Computed values

formula, case, functional, remark, adsorption energy before reaction (negative if bound) [eV], reaction energy (from the separated reactants to the separated products) [eV], "reaction energy (from the separated reactants to the separated products, at the best site found) [eV]", "reaction energy (from the separated reactants to the adsorbed products, before desorption) [eV]", desorption energy of the gaseous product [eV]
α-cristobalite SiO2(101) with 4.9 single silanols per nm², "reaction Ga-O-H* + AlMe3 → Ga-O-AlMe2* + CH4 (next cycle's ligand exchange; following O-H* + GaMe3 → O-GaMe2* + CH4 and then O-GaMe2* + H2O → O-GaMe(OH)* + CH4 and then O-GaMe(OH)* + H2O → O-Ga(OH)2* + CH4; the grafted Ga is bonded to one O and one OH of the surface), 1.63 nm² cell", HSE06-D3(BJ)//r2SCAN+rVV10, not checked against measurements; the starting surface has a lower form, -1.41, -2.04, -2.24, -2.14, 0.10